DFT results

Na3AlP2 [Ibam], (141) surface | r2SCAN | surface energy 0.53 J/m²
Sc3TiO6 [Ia-3], (111) surface | r2SCAN+rVV10 | surface energy 1.27 J/m²
hexagonal vanadium carbide (V3C) [P6322, No. 182], (10-11) surface, another cut | r2SCAN | surface energy 2.83 J/m²
hexagonal OsB (osmium monoboride) [P-6m2, No. 187], (10-10) surface | r2SCAN | surface energy 3.16 J/m²
hexagonal Lu5NiPb3 intermetallic [P63/mcm, No. 193], (0001) surface, no spin | r2SCAN+rVV10 | surface energy 1.27 J/m²
(001) double perovskite Ca2AlTaO6 surface | r2SCAN | surface energy 1.47 J/m²
La3AuO [Pnma], (110) surface | r2SCAN | surface energy 0.91 J/m²
(112) orthorhombic rubidium molybdate surface [Pnma, No. 62] | r2SCAN+rVV10 | surface energy 0.40 J/m²
tetragonal CuAu6In2 intermetallic [P42/mnm, No. 136], (201) surface | r2SCAN | surface energy 0.81 J/m²
(1-10) triclinic AgBi4Cu3W8O32 surface [P-1, No. 2] | r2SCAN | surface energy 0.54 J/m²
orthorhombic CaPtCu intermetallic [Imma, No. 74], (013) surface | PBEsol | surface energy 1.29 J/m²
(10-11) hexagonal Ta3SiC2 surface [P63/mmc, No. 194] | r2SCAN | surface energy 2.02 J/m²